Calculated properties

| Compound | Symmetry | Case | Functional | RI at 589 nm (incl. excitons) | expt. |
|---|---|---|---|---|---|
| cotunnite HfO2 | - | uniaxial strain ∥ [010]: -3% | HSE06+BSE | 2.349 | unstrained HfO2 (phase not stated): refractive index 1.95 (infrared) |
| chalcopyrite MgSiN2 | No. 122 | uniaxial strain ∥ [110]: +4.5% | HSE06+BSE | 2.153 | - |
| CClN | No. 59 | at 1.5 gigapascals | G0W0+BSE | 1.659 | - |
| AuAlSe2 | No. 84 | in the unit cell of AgAlSe2 | HSE06+BSE | 2.498 | - |